Simulation summary

otherwise H-passivated Si(001)-(2×1) surface, band of the antisymmetric deformation of CH3 bonded to Si (2 modes per cell) at the reacting site after the step SiH3CH3(g) → SiH2CH3* + H* (at the two atoms of one dimer (bare Ge and bare Ge)), 2.4 nm² supercell; r2SCAN+rVV10 (remark: the product may have lower forms); intensity-weighted mean harmonic frequency 1436 cm^-1; harmonic wavenumber with deuterium substituted for hydrogen 1036 cm^-1
a-SiO$_{2}$ with 4.1 surface OH sites per nm², band of the symmetric C-H stretch of CH3 bonded to Si (2 modes per cell) at the reacting site after the step O-H* + SiMe3Cl → O-SiMe2Cl* + CH4, 1.5 nm² supercell; rev-vdW-DF2 (remark: such values missed their lab check in r2SCAN+rVV10; one small patch, and a learned potential made the glass; the product may have lower forms); intensity-weighted mean harmonic frequency 2945 cm^-1
gaseous WCl(OH)⁺, quartet, cation of: chloro(hydroxo)tungsten; ωB97X-D3(BJ); harmonic frequency 1 of 6 (lowest to highest) 80 cm^-1; harmonic frequency 2 of 6 (lowest to highest) 476 cm^-1; harmonic frequency 3 of 6 (lowest to highest) 586 cm^-1; harmonic frequency 4 of 6 (lowest to highest) 598 cm^-1; harmonic frequency 5 of 6 (lowest to highest) 861 cm^-1; harmonic frequency 6 of 6 (lowest to highest) 3815 cm^-1
gaseous Y(SH), name: (sulfanyl)yttrium; ωB97X-D3(BJ); harmonic frequency 1 of 3 (lowest to highest) 347 cm^-1; harmonic frequency 2 of 3 (lowest to highest) 434 cm^-1; harmonic frequency 3 of 3 (lowest to highest) 2681 cm^-1
AlN(10-10), with one F on each top Al and one H on each top N, band of the Al-F stretch of F bonded to Al (one mode per cell), 0.9 nm² supercell; GGA-PBEsol; band position (harmonic approximation) 818 cm^-1
gaseous Mo(O)H2⁺, doublet, cation of: dihydridooxomolybdenum; ωB97X-D3(BJ); harmonic frequency 1 of 6 (lowest to highest) 431 cm^-1; harmonic frequency 2 of 6 (lowest to highest) 618 cm^-1; harmonic frequency 3 of 6 (lowest to highest) 789 cm^-1; harmonic frequency 4 of 6 (lowest to highest) 1196 cm^-1; harmonic frequency 5 of 6 (lowest to highest) 2073 cm^-1; harmonic frequency 6 of 6 (lowest to highest) 2077 cm^-1
beta-silicon nitride, complex formed by substitutional carbon on the silicon site and substitutional titanium on the silicon site, charge -2, C1 symmetry, local vibrational mode: the 2nd highest of 2 found about its light atoms, in a phonon gap; HSE06 at r2SCAN's lattice (remark: its lab check passed, but had no case like this; the ground state's spin is unsure; the defect has a further local mode, which wasn't calculated; further local modes may be missing; may lie within the host's longitudinal optical band); harmonic wavenumber ν̃ 774 cm^-1
4H-silicon carbide (space group P6$_{3}$mc, hexagonal), complex formed by substitutional chlorine on the carbon site and silicon on the carbon site, 4H polytype, charge +1, Cs symmetry, local vibrational mode: the 3rd highest of 3, mainly a stretch of Si-Si, in a phonon gap; r²SCAN (remark: its lab check passed, but had no case like this; the structure may be metastable in r2SCAN); harmonic wavenumber ν̃ 644 cm^-1
hydroxylated MgO(111), with 13.1 bridging OH per nm², band of the bend of OH bonded to three Mg (the higher in wavenumber of 2 such; 4 modes per cell) at the reacting site after the step O-H* + HfCl4 → O-HfCl3* + HCl, 0.9 nm² supercell; r2SCAN+rVV10 (remark: such values missed their lab check in r2SCAN+rVV10; the product may have lower forms); intensity-weighted mean harmonic frequency 745 cm^-1; harmonic wavenumber with deuterium substituted for hydrogen 558 cm^-1
alpha-alumina (space group R$\bar{3}$c, rhombohedral), complex formed by substitutional carbon on the aluminum site and substitutional yttrium on the aluminum site, charge +1, C1 symmetry, local vibrational mode: the highest of 3; HSE06 at r2SCAN's lattice (remark: its lab check passed, but had no case like this); harmonic wavenumber ν̃ 1470 cm^-1
baddeleyite-type hafnium oxide, substitutional magnesium on the hafnium site, charge 0, C1 symmetry, local vibrational mode: the only one, mainly a stretch of O-O; RPBE at r2SCAN's lattice (remark: its lab check passed, but had no case like this; may lie within the host's longitudinal optical band); harmonic wavenumber ν̃ 826 cm^-1
gaseous SiOI⁻, singlet, anion of: iodooxosilicon; ωB97X-D3(BJ); harmonic frequency 1 of 3 (lowest to highest) 136 cm^-1; harmonic frequency 2 of 3 (lowest to highest) 267 cm^-1; harmonic frequency 3 of 3 (lowest to highest) 1186 cm^-1